DFT results

An Al-for-Hf substitution neighboring an In-for-Hf substitution in m-HfO2 (charge -1, spin 1/2, about C1 symmetry, nucleus: O with 3 Hf at 2.10 to 2.14 Å and 1 O at 2.15 Å, 2.15 Å from the atom with the most spin) was studied in HSE06 (remark: this charge is never the stable one), where its Fermi contact hyperfine coupling a_iso of ¹⁷O equals -71.4 MHz, its uniaxial hyperfine constant b of the oxygen-17 nucleus (A∥ = a + 2b) equals -61.6 MHz, its e²qQ/h for ¹⁷O equals -4.85 MHz, its electric field gradient asymmetry parameter equals 0.31, its net unpaired spin inside the atomic Voronoi polyhedron equals 0.369 electrons and its atomic s spin population ρs (PAW sphere) equals 0.011 electrons.